First-principles data

With r²SCAN+rVV10, we obtain for a surface Si atom (bonded to Cl and 2 Si, and to Cl of the adsorbate; 1.6 Å below the adsorbate-free surface's top heavy atom) beside reacted Cl2 (split into 2 × Cl (on Si)) on (2×1)-reconstructed Si(100) surface with each dimer atom capped by one Cl (coverage 0.85 × 10¹⁴ cm⁻²) (remark: other products may be lower) a silicon–chlorine bond length of 2.13 Å, a lower end of the Si–Si bond-length range of 2.39 Å, a Si-Si bond length (max) of 2.44 Å and a length of the Si-Cl bond to the adsorbed species of 2.08 Å. Calculations on a Si atom (in ClSi; bonded to Cl, and to 2 Ru and Al of the surface) of reacted SiCl2 (split into ClSi (on Al and Ru) and Cl (on Al and Ru)) on bare RuAl(110) (coverage 1.00 per nm²) with r²SCAN+rVV10 (remark: other products may be lower) yield a silicon–chlorine bond length of 2.05 Å, a shortest Si–Ru_surf bond distance of 2.26 Å, a maximum Si–Ru bond distance to the substrate of 2.27 Å, a silicon–aluminum bond distance to the surface of 2.69 Å and a z coordinate relative to the highest non-hydrogen atom of the slab without adsorbate of 1.7 Å. Calculations on a Si atom (in Cl2Si; bonded to 2 Cl, and to 2 N of the surface) of the adsorbed product of the step N-H* + N-SiCl3* → (N)2SiCl2* + HCl (earlier: SiCl4 binds at N-H and loses Cl as HCl) on β-Si3N4(0001) with 6.0 NH2 and 6.0 NH per nm² (coverage 0.67 per nm²) with r²SCAN+rVV10 (remark: the product may have lower forms) yield a silicon–chlorine bond length of 2.08 Å, a shortest Si–N_surf bond distance of 1.67 Å, a maximum Si–N bond distance to the substrate of 1.71 Å and a z coordinate relative to the highest non-hydrogen atom of the slab without adsorbate of 0.2 Å. With r²SCAN+rVV10, we obtain for a Si atom (bonded to 3 Cl and Si; one of 2 alike) of gaseous hexachlorodisilane (Si2Cl6) (isolated molecular species) a silicon–chlorine bond length of 2.03 Å and a Si–Si bond length of 2.33 Å.